Simulation summary

Task: estimate the transition-state theory on rev-vdW-DF2//r2SCAN+rVV10 (no better than guessing on published processes) result for the initial uptake of MoCl5 after the inhibitor 3-hexyne (100 Pa; a full layer wherever it stays) on bare Mo(110) versus hydroxylated monoclinic ZrO$_2$($\bar{1}$11), with 4.5 bridging OH per nm² (10 Pa precursor partial pressure) (remark: this method missed its lab check on sticking probabilities; first steps on ideal surfaces, not a film's selectivity; the limits are for a further step that takes 1 s or no time; this approach missed its lab check on selectivity; uptake on Mo(110) is rough; uptake on ZrO2 is rough).
Answer: lower limit of log_10[R$_{uptake}$(Mo(110))/R$_{uptake}$(ZrO$_2$)] at 250 °C -3.0, lower limit of log_10[R$_{uptake}$(Mo(110))/R$_{uptake}$(ZrO$_2$)] at 400 °C -6.3, lower limit of log_10[R$_{uptake}$(Mo(110))/R$_{uptake}$(ZrO$_2$)] at 550 °C -8.5, upper limit of log10 of the uptake rate on Mo(110) over that on ZrO$_2$ at 250 °C -0.1, upper limit of log10 of the uptake rate on Mo(110) over that on ZrO$_2$ at 400 °C -0.8 and upper limit of log10 of the uptake rate on Mo(110) over that on ZrO$_2$ at 550 °C -1.4